{"formula": "triclinic Tl3B3Se10", "sg": "P-1", "xc": "r2SCAN shifted to the HSE06 gap", "refractive index at long wavelengths": 2.64, "electronic permittivity": 6.99, "refractive index at 589 nm": 2.98, "birefringence at long wavelengths": 0.309, "birefringence at 589 nm": 0.382, "onset of direct absorption at 1 per μm [eV]": 2.28}